DFT results

According to revTPSS, SnSiO4 [#47] has a hole mass (harmonic mean over directions) of 1.653 m_e. According to HSE, V_H^{0} in SrNiH6 [#166] (32-atom cell, from the pure elements) (remark: doubtful: it includes the strain energy of another functional's geometry) has a formation energy of 0.56 eV. According to GGA-PBEsol, Hf2Co4Ga3 [#12] (remark: without LO-TO splitting) has a highest zone-center phonon of 273 cm-1. According to r2SCAN+SOC, BaSrIr2Rh4In8 [#10] has a density of states within about 0.4 eV of the Fermi level of 0.507 states/eV per atom. At the r²SCAN level, vanadium incorporated on the Ti sublattice in Ti2Pt9In [#123] (1 in 4) shows a substitution energy of 1.81 eV. In experiments on URuGa5 (P4/mmm), c = 6.8 Å (HoGa5Co type). At the GGA-PBEsol level, URuGa5 [#123] (remark: not the ground state) shows a lattice constant a of 4.283 Å and a lattice constant c of 6.663 Å. According to r²SCAN, Zr4Pt4SnGeSi2 [#6] (remark: doubtful) has an electron effective mass of 1.07 m_e. At the GGA-PBEsol level, a neutral Pd interstitial in LaY2Pd9 [P4/mmm] (24-atom cell) shows a density of states within about 0.4 eV of the Fermi level of 0.426 states/eV per atom. According to r²SCAN, Sc2IrCrO8 [#65] has a lattice constant a of 6.464 Å, a lattice constant b of 6.658 Å and a lattice constant c of 6.170 Å. At the PBEsol+D3(BJ) level, V_As^{0} (site 2 of 6) in GaAl6PAs6 [#160] (42-atom cell) (remark: doubtful: the moment doesn't fit the electron count, so bands are partly filled on this k-mesh) shows a theoretical widest gap near the Fermi level of 0.667 eV and a theoretical gap between filled and empty levels of 0.000 eV. In experiments on undoped CuInS2 (phase not stated), the band gap is 1.55 eV (77 K). According to N12, Ir substituting for In in CuAu-ordered CuInS2 [P-4m2] (1 in 8) (remark: doubtful: the moment doesn't fit the electron count, so bands are partly filled on this k-mesh) has a theoretical widest gap near the Fermi level of 0.244 eV and a theoretical gap between filled and empty levels of 0.000 eV. At the GGA-PBEsol level, a (010) film of SrNiF4 (about 7 Å thick (on the ordered crystal's own axes)) (remark: not the ground state) shows a magnetic moment of 0.33 μB/atom. According to r²SCAN, Ge_Sn in Au7AgSn2Sb2 [#12] (1 in 8) has a substitution energy of 0.37 eV. According to PET-OMat-S (machine-learned potential), Zr4Cu4SiGe3As4 [#121] has a volume of 16.7 Å³/atom. According to HSE, a neutral Te vacancy (site 1 of 6) in WMo3S2Te6 [Cm] (24-atom cell) (remark: doubtful) has a net spin moment of the cell of 0.000 μB and a largest spin moment on one atom of 0.000 μB. According to GGA-PBEsol, a (100) film of YbAu2Si2 (about 11 Å thick) has a lattice constant a of 4.252 Å, a lattice constant b of 10.02 Å, a mean distance to the nearest neighbour of 2.548 Å and a height between the outermost atoms of 8.820 Å.